DFT results

| formula | space group | functional | remark | result |
|---|---|---|---|---|
| SnBa3N | No. 123 | DFT-r2SCAN | the magnetic order is undecided | maximum local moment m_max 0.34 Bohr magnetons; magnetization 0.06 T; Fermi-level spin polarization magnitude 69 %; energy gain of the FM state over the most stable alternative spin configuration 0.0 meV per magnetic atom |
| Ni8As | No. 139 | DFT-r2SCAN | - | maximum local moment m_max 0.64 Bohr magnetons; magnetization 0.49 T; Fermi-level spin polarization magnitude 55 %; energy gain of the FM state over the most stable alternative spin configuration 28 meV per magnetic atom |
| L11 PdPt | R-3m | DFT-r2SCAN | the magnetic order is undecided | maximum local moment m_max 0.25 Bohr magnetons; magnetization 0.17 T; Fermi-level spin polarization magnitude 23 %; energy gain of the FM state over the most stable alternative spin configuration 0.0 meV per magnetic atom |
| V4LiO10 | No. 2 | r²SCAN+U | the magnetic order is undecided | maximum local moment m_max 0.60 Bohr magnetons; magnetization 0.06 T; energy gain of the FM state over the most stable alternative spin configuration 0.0 meV per magnetic atom |